DFT results

| Crystal | Space group | System | Theory | Remark | Result |
|---|---|---|---|---|---|
| cubic Ta | Im-3m, #229 | interstitial Cl (Cl_i), most favorable position, Cl 6-fold coordinated by Ta, with respect to Cl in gaseous Cl2 | r²SCAN+rVV10 on rescaled r²SCAN geometries | not checked against measurements | solution energy (without zero-point energy) 1.28 eV; solution energy (with zero-point energy from r2SCAN) 1.34 eV |
| hydrogenated amorphous carbon (a-C:H, 36 at.% H, C96H54 cell) | - | one HCl molecule, lowest-energy interstitial site of one cell, centre 2.78 Å from the nearest pristine host atom, shortest contact with the host H···C 2.22 Å | r²SCAN+rVV10 | not checked against measurements; the glass is a bond-switching model; for the intact gas, which may also react with the glass | solution energy (from the free gas, negative if bound) -0.62 eV; zero-point correction to the solution energy 0.04 eV |
| trigonal Ta2N | P-31m, #162 | substitutional Mn on the Ta site (Mn_Ta), chemical potentials bounded by the elemental phases or spontaneous vacancy formation, competing compounds not considered | optB86b-vdW on r²SCAN geometries | not checked against measurements | solution energy (Ta-rich, Mn from bulk Mn) 1.61 eV; solution energy (N-rich, Mn from bulk Mn) 0.06 eV |
| La2O3 (amorphous) | - | one H2O molecule, lowest-energy interstitial site of one cell, centre 2.51 Å from the nearest pristine host atom, shortest contact with the host H···O 1.54 Å | PBE0-D3(BJ) on r²SCAN+rVV10 geometries | not checked against measurements; a learned potential made the glass; for the intact gas, which may also react with the glass | solution energy (from the free gas, negative if bound) -0.98 eV |
| porous organosilicate glass (SiCOH) with a CH3:Si ratio of 2:3 (Si27C18O45H54 model) | - | one Kr atom, lowest-energy interstitial site of one cell, centre 3.13 Å from the nearest pristine host atom, shortest contact with the host Kr···H 3.15 Å | rev-vdW-DF2 on r²SCAN+rVV10 geometries | not checked against measurements; the glass is a bond-switching model | solution energy (from the free gas, negative if bound) -0.20 eV |
| SiO2 (amorphous) | - | one Ne atom, lowest-energy interstitial site of one cell, centre 2.87 Å from the nearest pristine host atom, shortest contact with the host Ne···O 2.88 Å | r²SCAN on r²SCAN+rVV10 geometries | not checked against measurements; a learned potential made the glass | solution energy (from the free gas, negative if bound) -0.05 eV |
| hexagonal TiB2 | P6/mmm, #191 | substitutional Ni on the B site (Ni_B), chemical potentials bounded by the elemental phases or spontaneous vacancy formation, competing compounds not considered | optB86b-vdW on r²SCAN geometries | not checked against measurements; may not be converged with the cell's size | solution energy (Ti-rich, Ni from bulk Ni) 1.36 eV; solution energy (B-rich, Ni from bulk Ni) 3.01 eV |
| cubic ScAl3 | Pm-3m, #221 | interstitial P (P_i), most stable site, P next to 5 Al and 4 Sc, host Al displaced off the lattice sites, P taken from P2 gas | r2SCAN | not checked against measurements | solution energy (without zero-point energy) 0.92 eV; solution energy (with zero-point energy) 0.95 eV |
| amorphous Ta3N5 | - | one H2O molecule, at one cell's lowest site, centred 2.43 Å from the nearest atom of the undisturbed glass, closest contact H to N 1.54 Å | PBE0-D3(BJ) on r²SCAN+rVV10 geometries | not checked against measurements; a learned potential made the glass; for the intact gas, which may also react with the glass | solution energy (from the free gas, negative if bound) -1.45 eV |
| cubic AlRu | Pm-3m, #221 | substitutional Ge on the Al site (Ge_Al), chemical potentials bounded by the elemental phases or spontaneous vacancy formation, competing compounds not considered | PBEsol on r²SCAN geometries | not checked against measurements | solution energy (Ru-rich, Ge from bulk Ge) -0.99 eV; solution energy (Al-rich, Ge from bulk Ge) 0.27 eV |
| CuAl2 | I4/mcm | Mg on Al's site | r2SCAN | not checked against measurements | solution energy (against bulk Mg and bulk Al) 0.15 eV |
| TiSi2 | Fddd | interstitial C, most stable site, C next to 4 Si, C taken from diamond | PBEsol on rescaled r²SCAN geometries | not checked against measurements | solution energy (without zero-point energy) 1.91 eV |
| cubic AlIr | Pm-3m, #221 | P trapped at a vacancy of Ir, P coordination: 8 Al + 6 Ir, vacancy E_f included, P ref.: PH3 with H2 evolved, Ir ref.: pure element | PBEsol on rescaled r²SCAN geometries | not checked against measurements; the real crystal is probably full of vacancies, unlike this ideal one | solution energy (without zero-point energy) 2.96 eV; solution energy (with zero-point energy from r2SCAN) 2.76 eV |
| hydrogenated amorphous silicon carbide (SiC:H) with 42% H (modelled as Si40C44H60) | - | one CH4 molecule, at one cell's lowest site, centred 2.69 Å from the nearest atom of the undisturbed glass, closest contact H to H 2.19 Å | r²SCAN on r²SCAN+rVV10 geometries | not checked against measurements; the glass is a bond-switching model | solution energy (from the free gas, negative if bound) -0.09 eV |
| trigonal Ta2C | P-3m1, #164 | substitutional Mo on the Ta site (Mo_Ta), chemical potentials bounded by the elemental phases or spontaneous vacancy formation, competing compounds not considered | optB86b-vdW on r²SCAN geometries | not checked against measurements | solution energy (Ta-rich, Mo from bulk Mo) 0.78 eV; solution energy (C-rich, Mo from bulk Mo) -0.21 eV |
| an extra Rh atom in hydrogenated amorphous silicon carbide (SiC:H) with 42% H | - | charge +1, Fermi level at mid-gap, mean over cells' lowest sites | r2SCAN | not checked against measurements; the glass is a bond-switching model | solution energy (against bulk Rh) 1.27 eV; solution energy (against a free Rh atom) -4.13 eV |
| an extra In atom in hydrogenated amorphous silicon carbonitride (SiCN:H) with 39% H | - | charge +3, Fermi level at mid-gap, mean over cells' lowest sites | DD-PBE0 on r²SCAN geometries | not checked against measurements; the glass is a bond-switching model | solution energy (against a free In atom) 3.91 eV |
| OSG network (SiCOH) of composition Si32C16O48H32 whose bridging units are 25% CH2 | - | one Xe atom, lowest-energy interstitial site of one cell, centre 2.72 Å from the nearest pristine host atom, shortest contact with the host Xe···H 2.89 Å | r²SCAN on r²SCAN+rVV10 geometries | not checked against measurements; the glass is a bond-switching model | solution energy (from the free gas, negative if bound) 0.15 eV |
| added Bi atom in a-SiO2 | - | charge state -1, E_F at midgap, averaged over the lowest-energy site of each cell | r²SCAN+rVV10 on r²SCAN geometries | not checked against measurements; a learned potential made the glass | solution energy (against bulk Bi) 4.46 eV; solution energy (against a free Bi atom) 1.92 eV |
| an extra Na atom in amorphous Si4O5N2 | - | charge 0, mean over cells' lowest sites | DD-PBE0 on r²SCAN geometries | not checked against measurements; a learned potential made the glass; charge or spin leaves the guest in some cells | solution energy (against a free Na atom) -1.86 eV |
| RuSi | Pm-3m | C trapped at a vacancy of Ru, C next to 2 Si and 3 Ru, including the vacancy's formation, C taken from CH4 with release of H2, removed Ru referred to the pure element | r2SCAN | not checked against measurements | solution energy (without zero-point energy) 5.84 eV; solution energy (with zero-point energy) 5.30 eV |
| added Si atom in a-Ta2N | - | relaxation started from the biggest holes in the network, averaged over sites | PBEsol on r²SCAN geometries | not checked against measurements; a learned potential made the glass; the glass settled further at some sites | solution energy (against bulk Si) -0.72 eV |
| an extra Ga atom in amorphous sp²-bonded BN | - | charge +3, Fermi level at mid-gap, mean over cells' lowest sites | r²SCAN+rVV10 on r²SCAN geometries | not checked against measurements; the glass is a bond-switching model; the glass settled further in some cells; charge or spin leaves the guest in some cells; an electronic state is unsure | solution energy (against bulk Ga) 3.84 eV; solution energy (against a free Ga atom) 0.81 eV |
| extra Zn atom in amorphous SiOₓ with x = 1.5 | - | charge state +1, E_F at midgap, averaged over the lowest-energy site of each cell | DD-PBE0 on r²SCAN geometries | not checked against measurements; the glass is a bond-switching model | solution energy (against a free Zn atom) 1.50 eV |
| phosphosilicate glass with one P to eight Si (modelled as Si32P4O74) | - | one CO2 molecule, at one cell's lowest site, centred 2.64 Å from the nearest atom of the undisturbed glass, closest contact C to O 2.68 Å | r²SCAN on r²SCAN+rVV10 geometries | not checked against measurements; the glass is a bond-switching model | solution energy (from the free gas, negative if bound) -0.18 eV |
| extra In atom in amorphous SiO2 with one OH group per six Si | - | charge state +1, E_F at midgap, averaged over the lowest-energy site of each cell | PBEsol on r²SCAN geometries | not checked against measurements; the glass is a bond-switching model | solution energy (against bulk In) 0.27 eV; solution energy (against a free In atom) -2.46 eV |
| hexagonal Ti5Si3 | P6_3/mcm, #193 | interstitial Mo (Mo_i) | PBEsol on r²SCAN geometries | not checked against measurements; a lower, disordered structure isn't counted; it pushes an atom of Si off its site | solution energy (against bulk Mo) 2.57 eV |
| an extra Mo atom in phosphosilicate glass with one P to eight Si | - | charge +3, Fermi level at mid-gap, mean over cells' lowest sites | HSE06 on r²SCAN geometries | not checked against measurements; the glass is a bond-switching model | solution energy (against a free Mo atom) 0.43 eV |
| an extra Ru atom in organosilicate glass (SiCOH) with one methyl group to three Si | - | charge +2, Fermi level at mid-gap, mean over cells' lowest sites | PBEsol on r²SCAN geometries | not checked against measurements; the glass is a bond-switching model; this method may prefer other sites | solution energy (against bulk Ru) 7.49 eV; solution energy (against a free Ru atom) -0.28 eV |
| cubic Rh | Fm-3m, #225 | substitutional Hf dopant (Hf_Rh) | PBEsol on r²SCAN geometries | not checked against measurements | solution energy (against bulk Hf) -2.32 eV |
| added Ru atom in a-AlN | - | q = 0, average of the lowest-energy sites of the cells | PBEsol on r²SCAN geometries | not checked against measurements; a learned potential made the glass | solution energy (against bulk Ru) 2.88 eV; solution energy (against a free Ru atom) -4.89 eV |
| added Cu atom in a-Ta4N | - | relaxation started from the biggest holes in the network, averaged over sites | r2SCAN | not checked against measurements; a learned potential made the glass | solution energy (against bulk Cu) -0.25 eV |